Within PBEsol on r²SCAN geometries, the recoil ejection of HfCl from the surface of hydroxylated monoclinic HfO2(001), with 7.6 bridging OH per nm², then modified (OH replaced by Cl: 5.7 per nm²) (kick along the outward normal to the group HfCl as a whole with ligands that it shared with its neighbours, which has 4 Hf-O, 1 Hf-Cl and 1 Cl-Hf bonds to the surface and whose Hf lies 2.52 Å below the highest atom, 1.06 nm² cell at 0 K) (remark: not checked against measurements) is found to have an energy cost of removing a neutral HfCl group with both fragment and surface held rigid of 19.11 eV.
Within RPBE on r²SCAN geometries, the recoil ejection of SiF2 from the surface of α-cristobalite SiO2(101) with 4.9 F per nm², then modified (O replaced by 2 F: 0.6 per nm²) (T = 0 K, supercell area 1.63 nm², outward normal recoil of the whole SiF₂ species, with its Si atom 1.00 Å deeper than the topmost atom and 2 Si–O bonds to the surface) (remark: not checked against measurements) is found to have an energy cost of removing a neutral SiF₂ group with both fragment and surface held rigid of 9.33 eV.
The recoil ejection of H from the surface of molybdenum (110) (clean starting surface, added hydrogen coverage 1.2 nm⁻²) (outward normal impulse on an outermost hydrogen atom bound to the surface via 3 molybdenum neighbors, 0.84 nm² simulation cell at 0 K) was studied in PBEsol on r²SCAN geometries (remark: the same calculation in r2SCAN missed its lab check on differences between elements' cohesive energies), where its neutral H removal energy at frozen geometry equals 3.24 eV.